DFT results

Mg2SSe (P-4m2), P substituting for Se, 1 in 8 by r²SCAN → lattice constant a 4.069 Å, lattice constant c 5.866 Å, mean distance from the doped site to its 4 nearest neighbours 2.527 Å, change in volume per atom -0.165 %
ordered Sc₀.₁₂₅Al₀.₈₇₅N (Pm), Sc_Al× center (site 4 of 7), periodic cell with 32 atoms by GGA-PBE → mean outward shift of the defect site's first shell of neighbours 0.118 Å, largest shift of a host atom 0.131 Å
ordered Hf₀.₅Ti₀.₅O₂(0 1 0) surface (Pc), d_slab = 15.0 Å by vdW-DF-cx (remark: doubtful: it includes the strain energy of another functional's geometry) → surface energy 1.7 J/m2
AlBN2 (R3m), (11-20) surface, 7.1 Å film by HSE06@PBE → ionization energy 5.7 eV
Ga₅AlAs₆ (P3m1), Al_As× center (site 5 of 6), 36-atom supercell, elemental reference states by GGA-PBEsol (remark: doubtful) → defect formation energy 2.7 eV
tetragonal zirconium oxide(1 0 0) surface, d_slab = 10.8 Å by GGA-PBE → ionization energy 5.9 eV
NaCrSe₂ (R3̄m), Va_Cr× center, periodic cell with 28 atoms by AM05 (remark: doubtful: the moment doesn't fit the electron count, so bands are partly filled on this k-mesh) → net spin moment of the cell 15.13 μB, largest spin moment on one atom 2.822 μB
dicobalt boride(1 0 1) surface (I4/mcm), d_slab = 8.1 Å by GGA-PBE → mean distance to the nearest neighbour 2.060 Å, distance between the film's outermost nuclei 6.814 Å, shortest distance between two atoms 2.007 Å
CaGaN(1 0 0) surface (P4/nmm), d_slab = 8.8 Å by GGA-PBEsol → work function 3.2 eV
Cd5ZnSe3Te3 (Cm) by r²SCAN → hole mass (harmonic mean over directions) 0.252 m_e
ordered MgAl₀.₅In₀.₅ (P2/m) by PET-MAD-S 1.6 (machine-learned potential) → volume 21 Å³/atom
ScAlIn₂O₆ (R3) by GGA-PBEsol → energy of mixing from ScIn3O6 and ScAl3O6 in the R3 structure 20.70 meV/atom